Simulation summary

* OsAl (Pm3̄m), silicon impurity atoms dissolved, rich limits from the elemental reference phases or the onset of spontaneous vacancy formation, neglecting secondary compound phases: optB86b-vdW on r2SCAN geometries (remark: the same calculation in r2SCAN missed its lab check; this route is in doubt) equilibrium activation energy of diffusion by Os vacancies, from its most stable site (Os-rich) 4.59 eV, equilibrium activation energy of diffusion by Al vacancies, from its most stable site (Os-rich) 5.69 eV, equilibrium activation energy of diffusion by Os vacancies, from its most stable site (Al-rich) 2.38 eV, equilibrium activation energy of diffusion by Al vacancies, from its most stable site (Al-rich) 6.43 eV